First-principles data

* Ta13W6Pb [I4/mmm]: r2SCAN+rVV10 enthalpy of formation 0.0 eV/atom